First-principles data

The reaction O-Sb(OEt)2* + H2O → O-Sb(OH)(OEt)* + EtOH (co-reactant's ligand exchange; following O-H* + Sb(OEt)3 → O-Sb(OEt)2* + EtOH; the grafted Sb is bonded to one O of the surface) on silanol-terminated SiO2(101) in the α-cristobalite structure, αOH = 4.9 OH/nm² (single silanols only) (1.63 nm² surface cell) was studied in r²SCAN+rVV10, where its Sb-O bond length of the newly formed bond in the product equals 1.96 Å.